Computed values

* Cl-terminated Si(001)-(2×1) except at the reaction site, reaction Cl* + H* → HCl(g) (recombinative desorption) at the two atoms of one dimer (Si-Cl and Si-H), lateral cell area of 2.36 nm²: r2SCAN+rVV10 ZPE correction to the reaction energy, with separated products as the final state -0.08 eV